{"formula": "titanium aluminum nitride (Ti2AlN)", "sg": "P63/mmc", "case": "bound B–vacancy pair, with the vacancy on the Ti site,, B next to 4 Al and 5 Ti, one Al atom moved from its own site to a site of Ti, including the vacancy's formation, B taken from α-rhombohedral B, removed Ti referred to the pure element", "xc": "r²SCAN+rVV10 on rescaled r²SCAN geometries", "remark": "not checked against measurements", "E_sol (no ZPE) [eV]": 4.22}
{"formula": "alpha-quartz silicon dioxide", "case": "C-on-O substitution adjacent to a P-on-Si substitution, total magnetic moment 0 μB for q = +3 and 1 μB for q = +2", "xc": "HSE06", "remark": "one charge is never the lowest (negative U); the pair isn't bound at some charges; an unsure charge correction; other motions may carry the capture; one vibration describes it poorly; such barriers missed their lab check, and real ones can be far lower", "Marcus barrier for electron capture in charge state +3 [eV]": 1.80}
{"formula": "Hf", "sg": "P63/mmc", "case": "F trapped at a vacancy", "xc": "r2SCAN", "remark": "not checked against measurements", "base-10 logarithm of the number of vacancies per host atom needed to bind half of the fluorine atoms at 100 °C": -10.8, "base-10 logarithm of the number of vacancies per host atom needed to bind half of the fluorine atoms at 400 °C": -6.4, "base-10 logarithm of the number of vacancies per host atom needed to bind half of the fluorine atoms at 800 °C": -4.3}
{"formula": "cation-anion co-doped m-ZrO2 (P21/c), Al on 6.25% of cation sites, H on 3.12% of anion sites", "case": "fully relaxed, single Zr30Al2O62H2 SQS", "xc": "r²SCAN+rVV10", "remark": "not checked against measurements", "Hill bulk modulus, BH [GPa]": 186, "isotropic aggregate shear modulus, (GV + GR)/2 [GPa]": 87}
{"formula": "layered hexagonal phase of GaN containing zinc at 8.33% and silicon at 8.33% of the cation sites, constrained to stay flat", "case": "on a wurtzite-phase (0001) template at +2% epitaxial strain, single quasirandom Ga40Zn4Si4N48 supercell", "xc": "r²SCAN+rVV10", "average effective coordination number of N": 3.3, "mean N bond length [Å]": 1.880}
{"formula": "Re/1T-SnS2 monolayer with one upper-face S monovacancy (one Re atom, no substrate)", "case": "at the highest point of the minimum-energy path through the sheet", "xc": "r²SCAN+rVV10", "deformation energy, E_def, of the 2D sheet [eV]": 1.78}
{"formula": "cobalt", "sg": "P63/mmc", "case": "step edge parallel to [-12-10] (vicinal tilt toward (0001)) between (10-11) terraces, (20-23) vicinal slab, no reconstruction, step height 1 layer, terrace width 10.0 Å, short first interlayer spacing on the terrace, lowest-energy step-edge termination (PBEsol), minimum coordination number 7 at Co", "xc": "PBEsol", "remark": "such dipoles came out smaller than the few measured ones", "step-edge dipole p_step per unit cell along the step (positive if the work function drops) [D]": 0.136}
{"formula": "wurtzite ZnO", "sg": "P63mc", "case": "Ag on Zn's site next to a vacancy of O, net spin 1 μB at charge +2 and 0 μB at charge +1", "xc": "HISS", "configuration coordinate displacement ΔQ for the +2/+1 transition [amu^½ Å]": 6.15, "largest atomic displacement between the +2 and +1 charge states [Å]": 0.52}
{"formula": "second activated complex formed when an aqueous HF2⁻ ion cleaves the titanium–oxygen bond of the TiO2 model compound Ti(OH)3-OTi(OH)3", "case": "4 further explicit waters, etchant at 1 mol/L, a path on which the metal first binds the new group; at this point: Ti-F forms", "xc": "B3LYP-D4/C-PCM", "distance between the central Ti and the leaving O [Å]": 1.900, "imaginary-mode frequency νi (magnitude) [cm-1]": 72, "Ti···F distance for the bond being formed [Å]": 2.767, "bond angle between the attacking and departing groups [°]": 81}
{"formula": "the gas-phase dissociation VH(NHMe)3⁻ → VH(NHMe)2⁻ + NHMe", "xc": "ωB97M-V//ωB97X-D3(BJ)", "remark": "not checked against measurements; unsure, as CCSD(T) disagrees", "dissociation energy D_0 [eV]": 3.30}
{"formula": "NiSi", "sg": "Pnma", "case": "H-O pair (interstitial H and O off-centre on a vacant Ni site), MnP type structure, 96-site supercell, 2.53 Å apart, sharing no host neighbours, H beside 1 Si and 2 Ni, O beside 3 Si", "xc": "PBEsol on rescaled r²SCAN geometries", "remark": "not checked against measurements; may include binding to the vacancy beside O", "binding energy (positive for attraction) [eV]": 0.398}
{"formula": "oxygen vacancy with incorporated sulfur near the interface between amorphous SiO2 and the amorphous InGaZnO4 beneath it", "case": "depth in a-SiO2 = 0.3 Å, relative to interface 1", "xc": "TASK", "remark": "one site in one model; a metastable level in HSE06; the passivant doesn't stay bonded at the defect; includes a wider rearrangement of the stack; its depth differs with its charge; the same calculation in HSE06 missed its lab check", "Et − Ev (+4/+3), a-InGaZnO4 [eV]": 1.15}